Crystal  Space group  Method  Volume [Å³/atom]
Fe3AlC  R-3m  DFT-r2SCAN  11.1
RbSrUO4  I4mm  r2SCAN+U  17.9
Al3AuSr3Ge2  P-62m  DFT-r2SCAN  23.4
Y2TiIr4P3  P-4m2  DFT-r2SCAN  16.4
PuYCaO6  P-31c  r2SCAN+U  14.8
K3Tl5Br8  R-3m  r2SCAN+rVV10  35.7
SmCuAl  P-62m  DFT-r2SCAN  19.8
CrH2Cl6  C2/c  r2SCAN+U+rVV10  21.0
Al3RuHf2  P6_3/mmc  DFT-r2SCAN  16.7
Pd2CdNa2O6  C2/m  DFT-r2SCAN  12.5
Na3AsS4  P-421c  DFT-r2SCAN  22.0
Zn3Au12Cr  P4/mmm  DFT-r2SCAN  16.8
GaCuTe4Cl4  P2_1/c  r2SCAN+rVV10  29.0
Am3CeO8  R-3m  DFT-r2SCAN  13.1
Zn2Pt2Hf  Fddd  DFT-r2SCAN  16.4
Mn12Ti  P-4m2  DFT-r2SCAN  14.9
RuInSr2O6  C2/m  DFT-r2SCAN  13.0
C15H19CoO  P-1  r2SCAN+rVV10  8.7
C15H14O4  P-1  r2SCAN+rVV10  9.3
In2ZnY2  C2/m  DFT-r2SCAN  24.7
La8Ge3SbTe4  R-3m  r2SCAN+rVV10  33.0
IrS2H  P2_1/m  r2SCAN+rVV10  16.4
Ga3PdCa2  P6_3/mmc  DFT-r2SCAN  19.4
HgKICl2  P2_1/m  r2SCAN+rVV10  34.2